crystal & case & functional & remark & Ru 3d5/2 binding energy (referenced to the Fermi level, calibrated to one measured line) [eV] & ΔE$_{B}$(Ru 3d5/2) relative to the substrate line [eV] \\
\hline
Ru(0001) (clean surface) & Ru atom (in C8H8O2Ru; bonded to 6 C, and to 2 Ru of the surface) of reacted tricarbonyl(1,3-cyclohexadiene)ruthenium (split into C8H8O2Ru (on Ru) and CO (on Ru)), adsorbate coverage of 0.99 per nm² & PBEsol ΔSCF on r²SCAN+rVV10 geometries & its lab check passed, but had no case like this; other products may be lower; less sure for a transition metal in a compound & 280.06 & 0.07 \\